Simulation summary

Task: estimate the HSE result for V_O near the interface of m-ZrO₂ (001) over amorphous SiO₂ (4.9 Å into the amorphous SiO2 from interface 1, at a site bonded to 2 Si) (remark: one site in one model).
Answer: net spin magnetic moment in charge state +1 1 μB, R_min(Si-Si) across the vacancy (charge +1) 3.18 Å and largest Hirshfeld-projected spin on any one atom, an Si atom, charge state +1 0.36 μB

Q: What does HSE give for oxygen-vacancy–nitrogen complex near the interface of an amorphous Al₂O₃ film on amorphous SiO₂ (0.6 Å into the amorphous Al2O3 from interface 1) (remark: one site in one model)?
A: The net spin magnetic moment in charge state -1 is 0.00 μB, the closest-neighbor bond length of the N atom, to Si, charge state -1 is 1.67 Å and the net atomic charge on the N atom from IAO population analysis, charge state -1 is -1.15 e.

Q: What does HSE give for V_O with NH added, near the amorphous HfO₂/amorphous In₂O₃ interface (5.4 Å into the amorphous HfO2 from interface 1) (remark: one site in one model; the passivant doesn't stay bonded at the defect)?
A: The net spin magnetic moment in charge state +4 is 2 μB and the largest Hirshfeld-projected spin on any one atom, an N atom, charge state +4 is 0.90 μB.

Q: What does HSE give for Co on S's site in free-standing monolayer 2H-MoS2 (remark: may be a broken-symmetry spin state; such sites, shapes and spins missed their lab check)?
A: The total spin magnetization for charge state 0 is 1 μB.

Q: What does HSE give for an O vacancy with added N near the interface of amorphous Al2O3 on amorphous In3GaZn2O8 (6.7 Å into the amorphous In3GaZn2O8 from interface 2) (remark: one site in one model)?
A: The net spin magnetic moment in charge state 0 is 1 μB, the closest-neighbor bond length of the N atom, to In, charge state 0 is 2.121 Å, the net atomic charge on the N atom from IAO population analysis, charge state 0 is -0.75 e and the largest Hirshfeld-projected spin on any one atom, an N atom, charge state 0 is 0.56 μB.

Q: What does HSE give for Si_3≡Si• + H near the SiO₂/Si(001) interface (0.8 Å into the Si from interface 2) (remark: one site in one model)?
A: The net spin magnetic moment in charge state 0 is 0.00 μB.

Q: What does HSE give for an Ga3≡N• dangling bond near the Al₂O₃/GaN(0001) interface (1.2 Å into the GaN from interface 2, the N face, (000-1), of GaN against Al2O3) (remark: one site in one model)?
A: The net spin magnetic moment in charge state -1 is 0.00 μB, the closest-neighbor bond length of the N atom, to Ga, charge state -1 is 1.864 Å and the net atomic charge on the N atom from IAO population analysis, charge state -1 is -0.92 e.

Q: What does HSE give for N-for-O substitution with extra F near the interface of a-SiO₂ capping a-InGaZnO₄ (model 2) (6.4 Å into the amorphous InGaZnO4 from interface 1) (remark: one site in one model)?
A: The net spin magnetic moment in charge state 0 is 0.00 μB.

Task: estimate the HSE result for an O dangling bond (backed by one Si) with added H near the interface of SiO2 on the polar faces of 4H-SiC (3.3 Å into the amorphous SiO2 from interface 1, the Si face, (0001), of 4H-SiC against SiO2) (remark: one site in one model).
Answer: net spin magnetic moment in charge state 0 0.00 μB

Q: What does HSE give for substitutional defect Na_In in an unsupported InSe sheet one monolayer thick (remark: the same atoms are lower as another defect; such sites, shapes and spins missed their lab check)?
A: The total spin magnetization for charge state +2 is 0.0 μB, the shortest Na–Se interatomic distance at charge +2 is 2.79 Å, the net atomic charge of Na from Bader analysis, charge state +2 is 0.83 e, the total spin magnetization for charge state +1 is 1 μB, the shortest Na–Se interatomic distance at charge +1 is 2.77 Å and the net atomic charge of Na from Bader analysis, charge state +1 is 0.83 e.

Task: estimate the HSE result for Ge on Ga's site with added H near the interface of amorphous HfO2 on amorphous InGa3Zn2O8 (3.3 Å into the amorphous InGa3Zn2O8 from interface 1) (remark: one site in one model).
Answer: net spin magnetic moment in charge state +2 0.00 μB

Q: What does HSE give for O₂ substituting for Te in freestanding monolayer 2H-MoTe₂ (remark: such sites, shapes and spins missed their lab check)?
A: The total spin magnetization for charge state +1 is 1 μB and the total spin magnetization for charge state 0 is 0.0 μB.

Q: What does HSE give for an O vacancy near the interface of HfO₂/SiO₂ on the (110) surface of Si (2.2 Å into the amorphous SiO2 from interface 2, the first interface of SiO2 with HfO2, at a site bonded to 1 Hf + 1 Si) (remark: one site in one model)?
A: The net spin magnetic moment in charge state +2 is 0.00 μB and the shortest interatomic distance across the vacant site, Si-Hf, for charge state q = +2 is 4.49 Å.

Q: What does HSE give for interstitial-type H defect near the boundary of non-crystalline HfO₂ on non-crystalline In₃GaZn₂O₈ (3.0 Å into the amorphous In3GaZn2O8 from interface 1, bonded to 1 O at charge +1, bonded to 1 Ga + 1 In at charge -1) (remark: one site in one model)?
A: The net spin magnetic moment in charge state -1 is 0.00 μB, the closest-neighbor bond length of the H atom, to Ga, charge state -1 is 1.604 Å and the net atomic charge on the H atom from IAO population analysis, charge state -1 is -0.19 e.

Q: What does HSE give for O on Te's site in free-standing monolayer GaTe (remark: such sites, shapes and spins missed their lab check)?
A: The total spin magnetization for charge state 0 is 0.0 μB, the shortest O–Ga interatomic distance at charge 0 is 1.98 Å, the net atomic charge of O from Bader analysis, charge state 0 is -1.31 e, the total spin magnetization for charge state -1 is 1 μB, the shortest O–Ga interatomic distance at charge -1 is 1.97 Å and the net atomic charge of O from Bader analysis, charge state -1 is -1.31 e.

Q: What does HSE06+D3(BJ) give for an O vacancy near the interface of amorphous HfO₂ on one-layer WSe₂ (4.2 Å into the amorphous HfO2 from interface 2, at a site bonded to 3 Hf) (remark: one site in one model)?
A: The net spin magnetic moment in charge state +1 is 1 μB, the R_min(Hf-Hf) across the vacancy (charge +1) is 3.35 Å and the largest Hirshfeld-projected spin on any one atom, an Hf atom, charge state +1 is 0.27 μB.